First-principles data

When La2Ni6AlSi (C2/m) is calculated with r²SCAN, the La 5d orbital occupancy per atom is 2.2, the barycentre of the filled part of the La 5d band referenced to the Fermi energy is -2.64 eV, the La 4f orbital occupancy per atom is 0.2, the barycentre of the filled part of the La 4f band referenced to the Fermi energy is -1.81 eV, the Ni 3d orbital occupancy per atom is 8.9 and the barycentre of the filled part of the Ni 3d band referenced to the Fermi energy is -2.03 eV.
We ran r²SCAN on Ga<sub>6</sub>Mg<sub>23</sub> (Fm-3m, #225) and found that its enthalpy of formation is -0.04 eV per atom.
We ran r²SCAN on NaGeNbO5 (C2/c) and found that its m<sub>e</sub>* (2° from [001]) is 0.56 m_0, its electron mass parallel to the b-axis is 1.5 m_0 and its electron effective mass at 2° from the normal to the bc plane is 1.7 m_0.
When GeRh<sub>4</sub>Zn<sub>3</sub> (R-3m, #166) is calculated with r²SCAN, the Ge 4p orbital occupancy per atom is 2.9 and the barycentre of the filled part of the Ge 4p band referenced to the Fermi energy is -4.57 eV.
We ran r2SCAN+rVV10 on Y5Te4S (I4/mmm) and found that its reflectivity for light of wavelength 450 nm is 21 %, its reflectivity for light of wavelength 550 nm is 25 %, its reflectivity for light of wavelength 633 nm is 42 % and its reflectivity for light of wavelength 650 nm is 45 %.
We ran r²SCAN on AlIr<sub>3</sub>Ti<sub>2</sub> (Cmmm, #65) and found that its volume is 14.5 Å^3/atom.
We ran r²SCAN on Au8Ga (I4/mmm) and found that its g(E<sub>F</sub>) is 0.30 per eV per atom.
When AgGa<sub>2</sub>Sc<sub>2</sub> (C2/m, #12) is calculated with r²SCAN, the free-carrier plasma energy without interband screening is 2.89 eV, the smallest principal Drude plasma energy ħω_p is 2.19 eV, the energy of the lowest-lying plasmon is 13.27 eV, the −ε<sub>1</sub>/ε<sub>2</sub> at 633 nm is 0.11, the percentage of solar radiation absorbed by an opaque slab is 44 % and the visible transmittance T<sub>vis</sub> at a film thickness of 10 nm is 35 %.